We ran DFT-PBEsol on the (001) surface of CrPd5Au6 in Immm (17.9 Å film) (remark: not the ground state) and found that its γ_surf is 1.53 J/m^2.

We ran DFT-r2SCAN on Sn2Co4ScGe4 in I-42m and found that its E_f is -0.18 eV/atom.